First-principles data

hybrid DFT (HSE06) run on Ca2Cu4Te3Se (space group Cm) finished: mean electron mass = 0.19 m_e
HISS run on LiSbAs2 (space group I-42d) finished: mean electron mass = 0.53 m_e
HSE06+D3(BJ) run on W2MoS3Se3 (space group Cm) (remark: doubtful) finished: mean electron mass = 0.55 m_e
MVS run on K2LiSb (space group F-43m) finished: mean electron mass = 0.22 m_e